BaLa2Cu (P4mm) (on the lattice of BaLa2Ag) was studied in WC, where its D(E) averaged from about 0.2 eV below to about 0.2 eV above E_F equals 1.239 states/eV per atom and its avg. Fermi velocity v_F equals 2.959 10⁵ m/s.